Calculated properties

According to r²SCAN, W substituting for Ru at the Σ5 (310)[001] symmetric tilt grain boundary in RuAl with the CsCl structure (substituting on the most open Ru site, one solute atom per 0.84 nm²) (remark: not checked against measurements) has a ΔE$_{seg}$ from a substitutional site in bulk RuAl (negative = attractive) of -1.18 eV.